{"formula": "H at the Σ3 (111)[1-10] symmetric tilt grain boundary (coherent twin) in fcc Ir", "case": "interstitial, 1.3 solute atoms per nm²", "xc": "r2SCAN + Landauer transport", "remark": "this method missed its lab check on pure metals' clean boundaries; the solute hardly binds there; the solute's site lies off the boundary plane; may not be converged", "specific resistance added to the clean boundary's [fΩ m²]": 0.0043, "specific resistance [fΩ m²]": 0.102, "mean electron reflection probability [%]": 16.2, "Landauer conductance per area [×10¹⁵ S/m²]": 1.587}
{"formula": "Cl at the symmetric Σ9 (114)[1-10] tilt GB in W (bcc)", "case": "interstitial dopant, areal concentration 2.35×10¹⁸ m⁻²", "xc": "PBEsol + Landauer transport", "remark": "the same calculation in r2SCAN missed its lab check on pure metals' clean boundaries; may not be converged", "specific resistance added to the clean boundary's [fΩ m²]": 0.37, "specific resistance [fΩ m²]": 1.60, "mean electron reflection probability [%]": 60.3, "Landauer conductance per area [×10¹⁵ S/m²]": 0.3774}